Calculated properties

[HSE06] monoclinic HfO2 (P21/c), F on O's site, charge 0, spin 1/2, on the O site with 3 Hf at a mean 2.08 Å, about C1 symmetry, nucleus: Hf with 7 O at 2.04 to 2.26 Å, 5.66 Å from the atom with the most spin (remark: hardly checked against measurements for such a metal; the orbital term is left out, and may be large; the isotropic part lacks core polarization): principal ¹⁷⁷Hf hyperfine value (smallest in size) = 16.7 MHz, principal ¹⁷⁷Hf hyperfine value (middle in size) = 17.7 MHz, principal ¹⁷⁷Hf hyperfine value (largest in size) = 18.2 MHz